Simulation summary

MnCuZn₆ in P4/mmm, +3% biaxial strain in (001), no Poisson relaxation
functional: r2SCAN
electronic DOS in a window of about ±0.2 eV centered on the Fermi energy: 0.253 states/eV per atom
spin polarization P close to the Fermi level: -19.53 %
largest local spin magnetic moment μ_spin: 3.847 μ_B

Co3CuAl3 in R3m
functional: HSEsol
electronic DOS in a window of about ±0.2 eV centered on the Fermi energy: 0.341 states/eV per atom
spin polarization P close to the Fermi level: -33.86 %
largest local spin magnetic moment μ_spin: 2.099 μ_B

Hg₂PoTe in P4/mmm
functional: HSE06
electronic DOS in a window of about ±0.2 eV centered on the Fermi energy: 0.463 states/eV per atom
average vF: 8.026 10⁵ m/s

Ga3Sb2 in R-3m
functional: HSE06
electronic DOS in a window of about ±0.2 eV centered on the Fermi energy: 0.424 states/eV per atom

CsCl-type tin telluride
functional: HSE06
electronic DOS in a window of about ±0.2 eV centered on the Fermi energy: 0.545 states/eV per atom
average vF: 8.520 10⁵ m/s

Hf₃Ga₂ in P4/mbm, (001)-plane biaxial strain: +2%
functional: mBEEF
electronic DOS in a window of about ±0.2 eV centered on the Fermi energy: 0.906 states/eV per atom
avg. in-plane stress (+ = tension): 0.319 GPa

B20 MnSi in P213, +1.5% uniaxial strain along [001]
functional: EV93
electronic DOS in a window of about ±0.2 eV centered on the Fermi energy: 0.528 states/eV per atom
spin polarization P close to the Fermi level: -67.55 %
largest local spin magnetic moment μ_spin: 1.074 μ_B
measured: unstrained MnSi (cubic B20, P213): ordered moment = 0.4 μB (for Mn, helimagnetic ordered state)

CTi₂ in P-3m1, in the unit cell of CV₂
functional: r2SCAN+SOC
electronic DOS in a window of about ±0.2 eV centered on the Fermi energy: 0.542 states/eV per atom

NbAlCo in P6₃/mmc, in the unit cell of NbRuCo
functional: HSE12
remark: doubtful: the cells may be in different spin or electronic states, so their differences needn't come from the stated change
electronic DOS in a window of about ±0.2 eV centered on the Fermi energy: 0.330 states/eV per atom

RuCu₃Al₄ in P4/mmm
functional: r2SCAN
electronic DOS in a window of about ±0.2 eV centered on the Fermi energy: 0.250 states/eV per atom

TiNi₅As in P4/mmm
functional: PBEsol
electronic DOS in a window of about ±0.2 eV centered on the Fermi energy: 0.458 states/eV per atom

SmLuSi in I4/mmm, in the unit cell of SmScSi
functional: r2SCAN
electronic DOS in a window of about ±0.2 eV centered on the Fermi energy: 1.530 states/eV per atom
spin polarization P close to the Fermi level: 84.34 %
largest local spin magnetic moment μ_spin: 5.381 μ_B